Simulation summary

Hf5Zr5Sn6 (Amm2)
functional: r2SCAN
resistivity–mean free path product along the worst axis: 38.3 ×10⁻¹⁶ Ω m²

triclinic C6H28As4N2O20Zn4 (P-1)
functional: r²SCAN+rVV10
hole DOS effective mass: 13 m₀
effective density of states at the valence band edge at 300 K: 1.1e+21 cm^-3
splitting of the top two valence bands: 0.00 eV